We ran DD-PBE0 on HSE06 geometries on the C_O–Y_Hf center in hafnium zirconate in Pc, monoclinic (polar orthorhombic phase, Hf and Zr in alternate (001) planes, charge 0, spin 1/2, on the O site with 2 Hf and 2 Zr at a mean 2.19 Å, about C1 symmetry, nucleus: Zr with 7 O at 1.99 to 2.28 Å, 4.54 Å from the atom with the most spin) (remark: this charge is never the stable one; the isotropic part lacks core polarization) and found that its ⁹¹Zr anisotropic hyperfine coupling constant b (A∥ = a + 2b) is -0.98 MHz. We ran PBEsol on polar orthorhombic (Pca21) HfO2 with La on 6.25% of the cation sites, compensating vacancies on 1.56% of the O sites and uncompensated vacancies on 1.56% of the O sites (stress-free, one quasi-random Hf30La2O62 cell, uniform polarization reversal with oxygen crossing the cation planes, through Pbcm) (remark: the same calculation in r2SCAN+rVV10 missed its lab check; an electronic state is unsure; real films switch at far lower fields) and found that its intrinsic coercive field for forward switching, from the steepest slope of the energy path is 17.8 MV/cm and its ideal coercive field from the steepest point of the switching energy profile, backward is 17.8 MV/cm. We ran harmonic transition-state theory on RPBE//rev-vdW-DF2 on the reaction Al(N(CH3)2)2(CH3)* → Al(N(CH3)2)(CH3)* + N(CH3)2* on Al-terminated D023-ZrAl3(110) and found that its log10 kf(200 °C) in s⁻¹ is 7.7, its log10 kf(300 °C) in s⁻¹ is 8.7, its log10 kf(400 °C) in s⁻¹ is 9.4, its 300 °C reverse rate constant per site at unit coverages, log10(k/s⁻¹) is 2.7 and its log10 of the reactive sticking coefficient at 300 °C is -0.9. When B on Mg's site next to Na on Mg's site in MgO in Fm-3m (charge -1, Cs symmetry, local vibrational mode: the 2nd highest of 3) is calculated with r2SCAN (remark: its lab check passed, but had no case like this), the harmonic vibrational frequency is 772 cm⁻¹ and the harmonic LVM frequency for ¹⁰B instead of ¹¹B at the defect B site is 797 cm⁻¹. We ran r2SCAN with HSE06 band edges on Br_O in B-niobia (4e site, 2 × Nb at avg. 1.93 Å, most favorable growth limit for this defect, Δμ(Br) = -1.08 eV, Δμ(O) = -3.19 eV vs. the elements) (remark: not checked against measurements) and found that its defect formation energy of the +3 charge state for EF at the valence band edge is -3.56 eV, its defect formation energy of the +2 charge state for EF at the valence band edge is -2.31 eV, its defect formation energy of the +1 charge state for EF at the valence band edge is -1.39 eV and its defect formation enthalpy with the Fermi energy at midgap is 0.64 eV. We ran ωB97M-V//r2SCAN+rVV10 on the reaction O-H* + SiH2Cl2 → O-SiH2Cl* + HCl (first ligand exchange) on Ge(100)-2×1 covered by OH and H (one each per dimer), same-side OH arrangement along the dimer row (A = 1.28 nm² per surface cell) (remark: not checked against measurements) and found that its adsorption energy before reaction (negative if bound) is -0.67 eV, its reaction energy from separated reactants to separated products is -0.37 eV, its reaction energy at the most stable site found, from separated reactants to separated products is -0.53 eV, its energy change from separated reactants to products still adsorbed on the surface is -0.80 eV and its energy of desorption of the gaseous product is 0.44 eV. When an O atom (bonded to 4 Zn; 3.82 Å from the defect) at interstitial H (charge -1; as a hydroxyl; nearest metals Zn at 2.2 Å, Zn at 2.5 Å, Zn at 2.6 Å, In at 2.8 Å and In at 2.9 Å) in a-InZnO (In:Zn = 1:2) is calculated with HSE06 on r2SCAN geometries (remark: such values missed their lab check; a learned potential made the glass; it may ionize in a larger cell; metals trap two of the electrons, and in HSE06 such forms are almost never as stable as charge +1), the ¹⁷O NMR quadrupolar coupling parameter C_Q is 1.81 MHz. We ran HSE06 on interstitial H near the interface of HfO2 on GaN(0001) (5.1 Å into the GaN from interface 2, the N face, (000-1), of GaN against HfO2, bonded to 1 N at charge +1, bonded to 3 Ga at charge -1) (remark: one site in one model; this method missed its lab check) and found that its Et − Ev (+1/-1), GaN is 3.04 eV, its distance below the GaN CBM of the Fermi level at which charge states +1 and -1 have equal formation energy is 0.17 eV, its Et − Ev (+1/-1), a-HfO2 is 3.67 eV and its trap level (+1/-1) below EC of a-HfO2 is 1.88 eV. When the reaction O-Zr(MeCp)2(OMe)* + H2O → O-Zr(MeCp)2(OH)* + MeOH (co-reactant's ligand exchange; following O-H* + Zr(MeCp)2Me(OMe) → O-Zr(MeCp)2(OMe)* + CH4; the grafted Zr is bonded to one O of the surface) on α-cristobalite SiO2(101) with 4.9 single silanols per nm² (1.63 nm² cell) is calculated with r2SCAN+rVV10, the slab HOMO energy vs. vacuum before reaction is -5.47 eV, the energy of the slab's lowest unoccupied state relative to the vacuum level before reaction is -1.69 eV, the change in outward dipole moment per cell from the initial surface to the transition state is 0.11 e Å and the Hirshfeld charge at the TS geometry of the Zr atom taking part in the reaction is 0.96 e. When Li_Sb in orthorhombic antimony(III) selenide in Pnma, orthorhombic (4c Wyckoff site, 6 Se neighbors at an average of 2.95 Å, chemical potentials referenced to the elemental phases (Δμi = 0)) is calculated with rev-vdW-DF2 with HSE06 band edges (remark: not checked against measurements), the defect formation enthalpy with the Fermi energy at midgap is -1.08 eV and the stable charge state q at midgap EF is -2 e. We ran DD-r2SCAN on the As_Si–Si_C center in 4H-carborundum (charge-state-specific ground-state geometry) (remark: not checked against measurements) and found that its lowest principal value of the elastic dipole tensor for q = -1, EF = E_VBM (positive = expansive) is 18.0 eV, its elastic dipole P_mid (intermediate eigenvalue, positive for outward expansion of the crystal), charge -1, EF = VBM is 32.1 eV and its most positive principal value of the elastic dipole tensor for charge state -1, Fermi level pinned at the VBM (positive for an expansive defect) is 40.1 eV. When Au_Os in osmium in P6_3/mmc, hexagonal is calculated with optB86b-vdW on r2SCAN geometries (remark: not checked against measurements), the Au defect formation energy (reference: elemental bulk Au) is 2.06 eV. We ran r2SCAN-D4//ωB97X-D3(BJ) on the gas-phase dissociative electron attachment e⁻ + CrO2Et2 → Cr(O)Et2 + O⁻ (remark: not checked against measurements; the double hybrid and the other functionals disagree) and found that its thermochemical threshold Eth(0 K) is 4.40 eV. When gaseous TiCl(NMe2) (name: chloro(dimethylamido)titanium) is calculated with binary-encounter-Bethe (BEB) theory on G0W0 levels//ωB97X-D3(BJ) (remark: not checked against measurements), the maximum total electron-impact ionization cross section is 16.6 Å² and the electron energy at the ionization cross section maximum is 72 eV. We ran ωB97M-V/C-PCM//B3LYP-D4 on Y-O bond breaking by H3PO4(aq) in Y2O3 modeled as an Y(OH)2(H2O)-OY(OH)2(H2O) cluster (3 extra explicit H2O, [etchant] = 1 M, incoming ligand coordinates to the metal first) (remark: this method missed its lab check; includes the metal's uptake of water; the metal may hold too few waters; forms with a further bridge, which can be much lower, were left out) and found that its Gibbs free energy of association of the separated reactants into the reactant complex at 25 °C is -159.7 kJ mol⁻¹, its G(TS1) − G(separated reactants) for Y–O formation at 25 °C is -165.4 kJ mol⁻¹, its ΔG for forming the first intermediate, with the bond unbroken and a new non-water ligand on the metal, from the separate reactants at 25 °C is -222.4 kJ mol⁻¹ and its G(product complex) − G(separated reactants) at 25 °C is -166.5 kJ mol⁻¹. We ran DD-PBE0 on HSE06 geometries on the Si_As–V_Ga center in zinc blende gallium(III) arsenide in F-43m, cubic (charge -1, spin 1/2, about Cs symmetry, nucleus: Ga with 4 As at 2.45 to 2.47 Å, 2.46 Å from the atom with the most spin) (remark: this charge is never the stable one; the isotropic part lacks core polarization) and found that its gallium-69 contact hyperfine constant is -34.4 MHz and its b(⁶⁹Ga) (axial hf term, A∥ = a + 2b) is 2.73 MHz.